Simulation summary

* magnesium metaphosphate [C2/m]: DFT (LDA) orientationally averaged electronic relative permittivity εr,∞ 2.860, mean long-wavelength refractive index 1.691; vs measured: MgP2O6 (amorphous): refractive index = 1.4974 (at 546.1 nm)